AlSiTe (R-3m) by r2SCAN+rVV10 -> hole mass (harmonic mean over directions) 0.348 m_e